With B2GP-PLYP-D3(BJ)//ωB97X-D3(BJ), we obtain for the gas-phase dissociative ionization e⁻ + SiMe(NC4H8) → SiMe + NC4H8⁺ (rearranged) + 2 e⁻ (ligand: pyrrolidino) (remark: not checked against measurements) a thermochemical onset at 0 K of 9.18 eV. With scalar-relativistic LDA, we obtain for a pair of neutral Ne and Cs atoms in vacuum (lowest electronic state found, classical scattering by the repulsive part of the potential, by centre-of-mass energy) (remark: not checked against measurements; the basis may hold a barely bound electron too tightly) a transport cross-section σtr at E = 3000 eV of 0.495 Å². With r²SCAN, we obtain for Ru migration by the interstitial mechanism in monoclinic ZrO2 (space group P21/c) (path: the lowest for long-range travel within one plane, charge +1) (remark: a rival form or path lies close; the supercell may bias an open shell's anisotropy; not checked against measurements) a lowest principal value of the elastic dipole difference, saddle point minus orientation-averaged ground state (positive = expansive) of -4.9 eV, a ΔP2 (ΔP1 ≤ ΔP2 ≤ ΔP3), principal values of the saddle-point elastic dipole minus the orientation-averaged ground-state dipole, positive = expansive of 6.5 eV and a largest principal value of the saddle-point elastic dipole tensor relative to the orientationally averaged ground-state dipole tensor (positive for lattice expansion) of 12.9 eV. Calculations on an O atom (bonded to 2 In, 1 Ga and 1 Zn; 3.19 Å from the defect) at an O vacancy (charge 0; the missing O was bonded to 2 Ga and 1 Zn; nearest metals Ga at 1.3 Å, Zn at 1.9 Å, Ga at 2.5 Å, Ga at 3.1 Å and Zn at 3.4 Å) in InGaZnO4 in the amorphous state with r²SCAN (remark: such values missed their lab check; a learned potential made the glass) yield a C_Q (e²qQ/h) of ¹⁷O of 2.09 MHz and an electric-field-gradient (EFG) asymmetry η of 0.74. With r2SCAN+rVV10, we obtain for an isolated H atom on a suspended pristine bilayer of hexagonal SiO2 (at the transition state for passing through) a harmonic frequency of the adsorbate's highest mode (frozen substrate) of 418 cm^-1, a 2nd largest harmonic wavenumber from the guest-only partial Hessian (sheet frozen) of 401 cm^-1 and a harmonic wavenumber of the guest with the sheet held still (3rd highest mode, negative if imaginary) of -274 cm-1. Calculations on an isolated pair of neutral Mn and Sr atoms (lowest electronic state found, the interaction energy over the bare nuclei's repulsion) with scalar-relativistic r2SCAN (remark: not checked against measurements) yield a ratio of the interatomic potential to the unscreened nuclear Coulomb repulsion at 0.25 Å of 0.179, a ratio of the interatomic potential to the unscreened nuclear Coulomb repulsion at 0.3 Å of 0.143, a ratio of the interatomic potential to the unscreened nuclear Coulomb repulsion at 0.35 Å of 0.111, a ratio of the interatomic potential to the unscreened nuclear Coulomb repulsion at 0.4 Å of 0.0874, a ratio of the interatomic potential to the unscreened nuclear Coulomb repulsion at 0.45 Å of 0.0703 and a ratio of the interatomic potential to the unscreened nuclear Coulomb repulsion at 0.5 Å of 0.0574. With GGA-PBEsol, we obtain for Ir on W's site in W (space group Im-3m) (remark: this method missed its lab check) a ΔE^f (hydrostatic, ΔV/V0 = -1.5%) of -41 meV, a ΔE^f (hydrostatic, ΔV/V0 = +1.5%) of 38 meV, a strain-induced change in formation energy, (110) biaxial strain of -2% of -84 meV, a strain-induced change in formation energy, (110) biaxial strain of +2% of 43 meV, a strain-induced shift in formation energy, uniaxial stress along [100], ε = -1% of -21 meV and a strain-induced shift in formation energy, uniaxial stress along [100], ε = +1% of 3 meV. With r²SCAN, we obtain for an O atom (bonded to 2 Ga and 1 Zn; 2.99 Å from the defect) at an O vacancy (charge 0; the missing O was bonded to 1 In and 2 Ga; nearest metals Ga at 1.5 Å, Ga at 1.6 Å, In at 2.3 Å, Zn at 3.1 Å and Ga at 3.4 Å) in amorphous InGaZnO_x (In/Ga/Zn molar ratio 1/1/2) (remark: not checked against measurements; a learned potential made the glass; with the core hole its sign may differ) an O 1s BE shift (initial state only) vs. mean O BE of the defect-free film of 0.04 eV and a defect-induced initial-state shift in the O 1s binding energy of the same atom of -0.03 eV. With rev-vdW-DF2, we obtain for Ta_3 on hydroxylated α-Al2O3(0001) (15.3 bridging OH nm⁻²) (unreacted with the surface) (remark: the same calculation in r2SCAN+rVV10 missed its lab check; rests on an intact structure that is metastable against reacting with the surface) an energy of the heaped or upright form less the flat-lying form of -0.42 eV. Calculations on Ta(NMe2)5 adsorbed on bare bixbyite Y2O3(111) (coverage 0.52 per nm², intact) with r2SCAN+rVV10 (remark: not checked against measurements) yield an energy of adsorption, negative when adsorption is favorable of -2.32 eV. With transition-state theory on optB88-vdW//r2SCAN+rVV10, we obtain for the reaction OH* + EtOH → OEt* + H2O (EtOH = ethanol) on Cu native-oxide surrogate, Cu2O(100) with 5.6 bridging OH per square nanometer (1.43 nm² cell, gas at 10 Pa) (remark: r2SCAN+rVV10 missed its lab check on sticking probabilities; a lower path may exist) a kB T² d ln k/dT for the reaction from the adsorbed state at 250 °C of 0.71 eV, a log10 of the surface reaction rate constant relative to the adsorbed state, k in s⁻¹, T = 250 °C of 5.3, a log10 of the reverse rate constant in s⁻¹ at 250 °C of 6.5 and a log10 of the reactive sticking coefficient at 250 °C of -5.0. Calculations on Br-exchanged β-Si3N4(0001) (initially 6.0 NH2 and 6.0 NH per nm², 0.7 NH2 per nm² replaced by Br) (1.50 nm² cell) with r2SCAN+rVV10 (remark: from a provisional projection) yield a mean ICOHP per Br-Si bond, added Br with 1 Si neighbors of -5.87 eV and a mean Br-Si bond order (ICOBI) for added Br bonded to 1 Si of 0.77.